rearranged amorphous Si3N4 with F and NH, one impact of a neutral 50 eV Ar atom, incident at 75° from the normal, on a line that passes 0.80 Å from H 0.7 Å above the top and 1.53 Å from N at the top, slab at 0 K, depths below the host's highest atom, negative above it / r²SCAN molecular dynamics (remark: one trajectory, not a mean; a learned potential made the glass) / projectile nearest-neighbour distance after 27.3 fs 2.28 Å / projectile nearest-neighbour distance after 31.9 fs 2.65 Å / projectile nearest-neighbour distance after 41.2 fs 2.91 Å / projectile nearest-neighbour distance after 54.8 fs 1.60 Å / projectile nearest-neighbour distance after 67.2 fs 2.55 Å / projectile nearest-neighbour distance after 78.4 fs 3.64 Å
bare silicon (100) with p(2×2) dimer buckling, one impact of a neutral 25 eV Ar atom, incidence at 75° to the normal, projectile path 0.90 Å from Si at the surface top and 1.96 Å from Si 0.7 Å under the surface top, 0 K slab, depths from the highest atom of the host, negative above it / r²SCAN molecular dynamics (remark: one trajectory, not a mean) / projectile nearest-neighbour distance after 36.9 fs 3.11 Å / projectile nearest-neighbour distance after 42.9 fs 3.22 Å / projectile nearest-neighbour distance after 66.8 fs 2.75 Å / projectile nearest-neighbour distance after 86.7 fs 1.85 Å / projectile nearest-neighbour distance after 92.1 fs 1.98 Å / projectile nearest-neighbour distance after 125.5 fs 3.01 Å